First-principles data

| crystal | space group | system | method | remark | result |
|---|---|---|---|---|---|
| cubic yttrium sesquioxide | - | cobalt substituting for yttrium (CoY), charge +2, spin 3, on the Y site with 6 O at a mean 2.28 Å, about C1 symmetry | HSE06 | a lower, rearranged state exists | N↑ − N↓ summed over all Co atoms 3.31 electrons; N↑ − N↓ summed over all O atoms 2.69 electrons; N↑ − N↓ summed over all Y atoms 0.01 electrons |
| monoclinic zirconium(IV) oxide | P2_1/c | cobalt substituting for zirconium (CoZr), charge -2, spin 3/2, about C1 symmetry | r2SCAN on HSE06 geometries | - | N↑ − N↓ summed over all Co atoms 2.71 electrons; N↑ − N↓ summed over all O atoms 0.27 electrons; N↑ − N↓ summed over all Zr atoms 0.02 electrons |
| magnesium monoxide | - | cobalt substituting for magnesium (CoMg), charge -1, spin 1, about Oh symmetry | PBEsol on HSE06 geometries | - | N↑ − N↓ summed over all Co atoms 1.85 electrons; N↑ − N↓ summed over all Mg atoms -0.01 electrons; N↑ − N↓ summed over all O atoms 0.16 electrons |